We ran r²SCAN on HSE06 geometries on Mn incorporated on the Hf sublattice (Mn_{Hf}) in monoclinic HfO2 (charge +2, spin 5/2, about C1 symmetry, nucleus: Hf with 7 O at 2.02 to 2.29 Å, 3.89 Å from the atom with the most spin) and found that its N↑ − N↓ in the atom's Voronoi cell is -0.020 electrons. When gaseous GaH(AsH3) (name: (arsine)hydridogallium) is calculated with PBE0-D3(BJ)//ωB97X-D3(BJ) (remark: not checked against measurements), the ionization energy without geometry relaxation is 7.71 eV, the adiabatic IP is 7.31 eV, the VEA is 0.20 eV, the adiabatic electron affinity (AEA) is 0.34 eV and the VDE (anion) is 0.41 eV. We ran rev-vdW-DF2 on CH3CH2CH on Mo(321) and found that its q_ads (Bader) is -0.77 e, its Δφ on adsorption at 1.11 nm² per adsorbate is -0.34 eV and its harmonic ν_max of the adsorbate is 3006 1/cm. We ran transition-state theory on r²SCAN+rVV10 on the reaction [C2H5O]* + Ru(tmm)(CO)3 → [C2H5O]Ru(tmm)(CO)2* + CO (Ru(tmm)(CO)3 = tricarbonyl(trimethylenemethane)ruthenium) at a full inhibitor layer of ethanol (bound by EtOH + OH* → C2H5O* + H2O; 4.7 per nm²) on amorphous Ta2O5 surface with an OH density of 4.7 nm⁻² (supercell area 1.27 nm², p_gas = 10 Pa) (remark: not checked against measurements; from a constrained structure, not a true saddle; one patch of a glass that a learned potential made; the slab has a lower form; the true top may be higher; with estimated vibrations) and found that its log10 of the net rate per site in s⁻¹ at 150 °C, ignoring competing reactions is -20.3, its log10 of the net rate per site in s⁻¹ at 250 °C, ignoring competing reactions is -16.6 and its log10 of the net rate per site in s⁻¹ at 350 °C, ignoring competing reactions is -14.1. We ran transition-state theory on r²SCAN+rVV10 on the reaction Si-O + H2O → Si-OH + H-O of one molecule with one Si-O bond in vitreous Zn2SiO4 (one typical bond, r(Si–O) = 1.62 Å, CN(attacked Si) = 4 O, CN(leaving O) = 1 Si + 2 Zn, θ at O = 120°, 141° relative to the bond) (remark: not checked against measurements; a learned potential made the glass; other bonds change too; the highest of 2 saddles; includes the molecule's move from another atom, where it may react more easily; rough, as the saddle's unstable mode wasn't resolved; the attacked bond doesn't fully break; no tunnelling or back reaction) and found that its common logarithm of the preexponential factor A in s⁻¹ (T = 25 °C, zero-point contribution included) is 14.3, its common logarithm of the preexponential factor A in s⁻¹ (T = 400 °C, zero-point contribution included) is 13.5 and its common logarithm of the preexponential factor A in s⁻¹ (T = 900 °C, zero-point contribution included) is 13.2. When rutile-structured TiO2 ((001)-oriented film under -0.5% epitaxial strain, P42/mnm symmetry, axes of the ideal rutile cell, a ≤ b) is calculated with LDA (remark: the same calculation in PBEsol on the r2SCAN+rVV10 structure missed its lab check), the optical dielectric constant ε_opt (E ∥ a) is 7.49, the ε^∞_bb is 7.49 and the high-frequency dielectric constant along c is 8.84. When H interstitial at the Σ3 (112)[1-10] symmetric tilt grain boundary in CsCl-type RuAl (0.87 nm² per solute atom) is calculated with r2SCAN (remark: not checked against measurements; the host has moments that may be an artifact), the ΔW_sep per solute atom (Rice-Wang), solute at the most stable site of either fracture surface, negative for embrittlement is -0.75 eV, the areal change in separation energy caused by the solute, for the most favorable site on either fracture surface is -0.14 J m⁻² and the free surface segregation energy E_seg (bulk RuAl interstitial reference, solute in its lowest-energy site on either fracture surface, exothermic negative) is -1.04 eV. When diffusion of interstitial H in Mo2C [Pbcn, No. 60] is calculated with r2SCAN (remark: not checked against measurements), the migration barrier for 3D diffusion without ZPE correction is 1.05 eV and the migration energy for three-dimensional diffusion including zero-point energy is 1.12 eV.